{"formula": "CaIn2S4", "sg": "P-3m1", "case": "gap: HSE06, wavelength: 589, thickness: 500", "xc": "r2SCAN+rVV10 with independent particles and HSE06's gap, at long wavelengths", "long-wave refractive index by independent particles": 2.29, "long-wave birefringence by independent particles": 0.106}
{"formula": "RbLi2SbS4", "sg": "I-42m", "xc": "r²SCAN", "electronic permittivity by r2SCAN": 4.03}
{"formula": "τ-B6Hf3Ni20", "case": "temperature: 1600", "xc": "PET-MAD", "mean linear thermal expansion from 300 K to 1600 K in dynamics under a universal potential [10⁻⁶/K]": 13.4, "largest less least expansion among the cell's axes, from 300 K to 1600 K, in dynamics under a universal potential [10⁻⁶/K]": 0.0}
{"formula": "CuFeO5P", "sg": "Pnma", "xc": "r2SCANh", "calculated band gap [eV]": 2.91}
{"formula": "CuFe2NaS4", "sg": "Cm", "xc": "a study of an altermagnet's splitting in HSE06 (with r2SCAN+rVV10's k-mesh correction)", "remark": "from a coarse k-mesh", "mean altermagnetic splitting in HSE06 [eV]": 0.099}
{"formula": "H4K2Li2Pd", "sg": "I4/mmm", "xc": "r²SCAN", "density [g/cm³]": 2.56, "energy above competing phases [meV/atom]": 41, "cohesive energy [eV/atom]": 2.38}
{"formula": "manganese(III) chloride", "sg": "C2/m", "case": "double counting: following, kelvin: 600", "xc": "PBEsol+DMFT at 600 K, paramagnetic", "gap of the paramagnet by DMFT [eV]": 1.0, "paramagnet's largest lasting local moment along one axis by DMFT [μB]": 4.0, "largest instantaneous local moment along one axis by DMFT [μB]": 4.13}
{"formula": "GeNbZr", "sg": "I4/mmm", "xc": "r²SCAN", "calculated band gap [eV]": 0.00}
{"formula": "CeTl", "sg": "Cmcm", "xc": "r²SCAN", "volume [Å³ per atom]": 29.7}
{"formula": "VO2", "sg": "Imma", "experiment": "VO2 (P21/c): band gap = 0.6 eV (298 K)", "xc": "r²SCAN", "calculated band gap [eV]": 0.00}
{"formula": "HfSCl", "sg": "Pmmn", "xc": "r2SCAN+rVV10", "volume [Å³ per atom]": 21.6}
{"formula": "full-Heusler GeLiPd2", "xc": "r²SCAN", "bulk modulus [GPa]": 135}
{"formula": "manganese(III) oxide", "sg": "Cc", "experiment": "Mn2O3 (Ia-3): density = 4.81 g/cm³ (given as specific gravity)", "xc": "r2SCAN+U", "density [g/cm³]": 5.06, "energy above competing phases [meV/atom]": 49}
{"formula": "RhIrAl2", "sg": "Fm-3m", "xc": "r²SCAN", "volume [Å³ per atom]": 13.3}
{"formula": "ordered NiAs0.75P1.25", "sg": "R3", "xc": "PBEsol", "density [g/cm³]": 6.08, "states at Fermi level [per eV per atom]": 0.18}
{"formula": "ordered K1.5Na0.5O", "sg": "Ibam", "xc": "HSE06", "net magnetic moment [μB per atom]": 0.00}